Computed values

Task: estimate the r2SCAN+rVV10 result for P6/mmm VB2(10-11) on Pm-3m ThTe(110).
Answer: work of separation 2.37 J/m², shortest distance across 2.50 Å and contact potential 2.11 eV